Relaxed structures from a DFT study of these cases:
- the reaction Pb* + F* + C2H6(g) → Pb(C2H5)* + HF(g) at a top Pb atom (originally bonded to 7 F) on β-PbF2(111)
- the reaction Pb(C2H5)* + F* → Pb vacancy + PbF(C2H5)(g) at a top Pb atom (originally bonded to 7 F) on β-PbF2(111)
- the reaction Pb* + 2 F* → Pb vacancy + PbF2(g) at a top Pb atom (originally bonded to 7 F) on β-PbF2(111)
- the reaction Pb* + 2 F* + C2H6(g) → Pb vacancy + PbF(C2H5)(g) + HF(g) at a top Pb atom (originally bonded to 7 F) on β-PbF2(111)
- the etch reaction PbF2(s) + C2H6(g) → PbF(C2H5)(g) + HF(g) of bulk PbF2 (Fm-3m)
- the reaction Pb* + F* + Zn(C2H5)2(g) → Pb(C2H5)* + ZnF(C2H5)(g) at a top Pb atom (originally bonded to 7 F) on β-PbF2(111)
- the reaction Pb* + 2 F* + Zn(C2H5)2(g) → Pb vacancy + PbF(C2H5)(g) + ZnF(C2H5)(g) at a top Pb atom (originally bonded to 7 F) on β-PbF2(111)
- a top Pb atom (originally bonded to 7 F) carrying 1 C2H5 (the surface has 1 F fewer) on β-PbF2(111)

They can include metastable forms and reference structures, such as a clean host or a free molecule. Learned potentials proposed many of the starting structures, and made any amorphous part.

A slab (2 C, 53 F, 5 H and 27 Pb atoms), relaxed in r2SCAN+rVV10 with the first 18 atoms held:
87
Lattice="12.4969 0 0 6.2484 10.8226 0 0 0 27.5" pbc="T T F"
F 4.166 0.001 6.001
F 8.331 0.001 6
F 12.496 0.004 6
F 2.083 3.609 6.001
F 6.249 3.609 6
F 10.413 3.61 6.001
F 4.167 7.217 6
F 8.331 7.219 6
F 12.497 7.216 6.001
Pb 4.162 2.405 6.655
Pb 8.329 2.406 6.654
Pb 12.493 2.402 6.655
Pb 6.244 6.012 6.654
Pb 10.411 6.012 6.655
Pb 14.575 6.012 6.655
Pb 8.329 9.618 6.656
Pb 12.495 9.621 6.655
Pb 16.66 9.619 6.654
F 12.476 4.801 7.549
F 2.083 1.199 7.556
F 6.249 1.204 7.552
F 10.422 1.223 7.552
F 4.168 4.82 7.555
F 8.351 4.809 7.551
F 6.24 8.415 7.572
F 10.407 8.424 7.553
F 14.588 8.416 7.556
F 4.171 2.354 9.088
F 8.307 2.393 9.102
F 12.518 2.405 9.103
F 6.331 5.963 9.111
F 10.423 6.035 9.103
F 14.489 5.96 9.097
F 8.323 9.619 9.093
F 12.453 9.652 9.087
F 16.66 9.718 9.111
Pb 2.078 1.19 9.999
Pb 6.255 1.207 10.026
Pb 10.429 1.214 10.032
Pb 4.17 4.811 9.994
Pb 8.348 4.819 10.033
Pb 12.501 4.814 10.031
Pb 6.23 8.409 10.012
Pb 10.398 8.424 9.996
Pb 14.582 8.42 9.994
F 16.618 7.19 10.181
F 12.471 0.089 10.931
F 2.063 3.56 10.945
F 8.392 7.152 10.931
F 12.44 7.226 10.939
F 4.172 0.007 10.967
F 8.356 0.004 10.979
F 6.266 3.627 10.978
F 10.455 3.632 11.016
F 6.75 8.712 12.417
F 6.322 1.247 12.535
F 2.128 1.304 12.54
F 4.096 4.841 12.495
F 12.627 4.888 12.538
F 14.57 8.328 12.497
F 10.517 8.414 12.535
F 10.424 1.208 12.551
F 8.341 4.816 12.551
Pb 4.288 7.275 13.265
Pb 4.219 0.034 13.42
Pb 8.396 0.017 13.394
Pb 2.121 3.511 13.357
Pb 6.301 3.65 13.394
Pb 10.444 3.627 13.41
Pb 8.36 7.275 13.426
Pb 12.425 7.306 13.353
Pb 6.307 10.821 13.43
F 4.179 2.411 14.038
F 8.348 2.411 14.039
F 12.559 2.465 14.025
F 10.49 6.037 14.023
F 12.511 9.629 14.042
F 6.305 6.132 14.052
F 16.786 9.61 14.06
F 8.466 9.702 14.22
H 14.657 6.181 14.844
C 15.622 6.59 15.179
H 4.091 4.659 15.49
H 15.394 7.507 15.732
C 3.868 5.58 16.041
H 4.829 5.976 16.374
H 3.306 5.283 16.935

A slab (2 C, 53 F, 5 H and 27 Pb atoms), relaxed in r2SCAN+rVV10 with the first 18 atoms held:
87
Lattice="12.4969 0 0 6.2484 10.8226 0 0 0 27.5" pbc="T T F"
F 4.166 0.001 6.001
F 8.331 0.001 6
F 12.496 0.004 6
F 2.083 3.609 6.001
F 6.249 3.609 6
F 10.413 3.61 6.001
F 4.167 7.217 6
F 8.331 7.219 6
F 12.497 7.216 6.001
Pb 4.162 2.405 6.655
Pb 8.329 2.406 6.654
Pb 12.493 2.402 6.655
Pb 6.244 6.012 6.654
Pb 10.411 6.012 6.655
Pb 14.575 6.012 6.655
Pb 8.329 9.618 6.656
Pb 12.495 9.621 6.655
Pb 16.66 9.619 6.654
F 10.419 1.236 7.538
F 8.36 4.8 7.538
F 12.463 4.793 7.546
F 2.103 1.196 7.551
F 6.232 1.194 7.559
F 4.165 4.796 7.57
F 6.251 8.422 7.569
F 10.415 8.442 7.55
F 14.566 8.426 7.57
F 4.169 2.436 9.104
F 8.302 2.39 9.102
F 12.537 2.401 9.095
F 6.386 5.926 9.123
F 14.432 5.928 9.061
F 10.43 6.052 9.096
F 8.272 9.588 9.09
F 12.525 9.61 9.103
F 16.655 9.785 9.123
F 16.649 7.209 9.335
Pb 4.137 4.892 9.932
Pb 14.635 8.355 9.932
Pb 2.084 1.184 10.001
Pb 6.264 1.213 10.027
Pb 12.499 4.813 10.017
Pb 6.177 8.378 9.961
Pb 10.398 8.431 10.002
Pb 10.42 1.239 10.05
Pb 8.364 4.8 10.051
F 2.043 3.512 10.895
F 12.393 7.231 10.894
F 4.189 0.015 10.972
F 8.362 0.04 10.973
F 12.478 0.087 10.971
F 6.297 3.617 10.973
F 10.433 3.62 11.02
F 8.396 7.158 10.97
F 14.587 6.02 12.233
F 2.118 1.297 12.527
F 6.354 1.265 12.53
F 10.379 1.276 12.548
F 4.31 4.578 12.51
F 8.376 4.744 12.547
F 12.331 4.715 12.542
F 10.514 8.402 12.525
F 6.62 8.633 12.485
F 14.45 8.661 12.509
Pb 16.639 7.204 12.903
Pb 2.112 3.629 13.252
Pb 6.188 3.688 13.349
Pb 12.529 7.232 13.251
Pb 14.619 10.733 13.349
Pb 0.064 0.001 13.375
Pb 4.221 0.033 13.412
Pb 10.523 3.672 13.418
Pb 8.362 7.272 13.375
F 6.223 6.066 13.688
F 16.694 9.572 13.69
F 12.534 2.504 14.02
F 10.517 5.998 14.019
F 4.182 2.434 14.061
F 12.53 9.622 14.06
F 8.462 9.697 14.122
C 15.972 6.816 15.063
H 3.369 5.73 15.163
H 14.976 7.264 15.163
H 5.438 6.935 15.968
H 17.05 8.459 15.971
C 4.447 7.378 16.088
H 16.622 7.189 17.118

A slab (2 C, 53 F, 5 H and 27 Pb atoms), relaxed in r2SCAN+rVV10 with the first 18 atoms held:
87
Lattice="12.4969 0 0 6.2484 10.8226 0 0 0 27.5" pbc="T T F"
F 4.166 0.001 6.001
F 8.331 0.001 6
F 12.496 0.004 6
F 2.083 3.609 6.001
F 6.249 3.609 6
F 10.413 3.61 6.001
F 4.167 7.217 6
F 8.331 7.219 6
F 12.497 7.216 6.001
Pb 4.162 2.405 6.655
Pb 8.329 2.406 6.654
Pb 12.493 2.402 6.655
Pb 6.244 6.012 6.654
Pb 10.411 6.012 6.655
Pb 14.575 6.012 6.655
Pb 8.329 9.618 6.656
Pb 12.495 9.621 6.655
Pb 16.66 9.619 6.654
F 10.407 1.24 7.544
F 12.462 4.8 7.545
F 2.092 1.2 7.553
F 6.229 1.196 7.554
F 4.175 4.788 7.556
F 8.375 4.786 7.602
F 6.272 8.424 7.56
F 10.41 8.441 7.551
F 14.575 8.422 7.55
F 4.14 2.425 9.082
F 8.294 2.388 9.129
F 12.513 2.394 9.081
F 6.411 5.918 9.136
F 14.422 5.968 9.076
F 10.409 6.057 9.126
F 8.3 9.632 9.081
F 12.575 9.576 9.071
F 16.624 9.777 9.074
F 4.183 7.204 9.266
Pb 4.174 4.877 9.91
Pb 6.192 8.374 9.912
Pb 14.675 8.362 9.897
Pb 2.063 1.214 10.005
Pb 6.26 1.194 9.991
Pb 10.375 1.226 10.014
Pb 12.455 4.829 10.013
Pb 10.429 8.418 9.986
Pb 8.325 4.816 10.265
F 6.062 3.485 10.863
F 8.346 7.444 10.862
F 4.126 0.028 10.953
F 8.352 0.019 10.988
F 12.474 0.039 10.987
F 10.625 3.483 10.967
F 14.53 3.606 10.98
F 12.487 7.188 10.984
F 6.791 5.702 12.21
F 8.317 3.115 12.287
F 9.8 5.671 12.284
F 2.017 1.239 12.541
F 6.171 1.246 12.53
F 4.182 4.662 12.532
F 6.376 8.469 12.545
F 10.35 8.472 12.522
F 14.13 8.675 12.476
F 10.418 1.264 12.602
F 12.441 4.77 12.6
Pb 4.17 7.199 12.906
Pb 6.142 3.578 13.202
Pb 8.312 7.332 13.197
Pb 10.471 3.573 13.255
Pb 12.491 7.305 13.309
Pb 14.506 10.772 13.318
Pb 4.119 0.034 13.396
Pb 12.482 0.015 13.362
Pb 14.552 3.611 13.361
F 14.581 6.255 13.632
F 16.448 9.483 13.667
F 4.117 2.394 14.031
F 12.503 2.397 14.011
F 8.319 9.669 14.022
F 12.446 9.647 14.174
H 6.025 6.407 14.851
C 4.994 6.75 15.007
H 4.162 4.767 15.359
H 5.048 7.731 15.487
C 4.202 5.753 15.834
H 15.666 6.08 15.966
H 4.632 5.605 16.831

A molecule (2 C, 1 F, 5 H and 1 Pb atoms), relaxed in r2SCAN+rVV10:
9
pbc="F F F"
Pb -1.937 -1.222 0.089
F -1.149 -1.514 -1.796
C -0.469 0.491 0.463
C 0.949 0.106 0.051
H -0.526 0.805 1.509
H -0.838 1.324 -0.146
H 1.351 -0.695 0.677
H 1.643 0.949 0.136
H 0.976 -0.244 -0.982
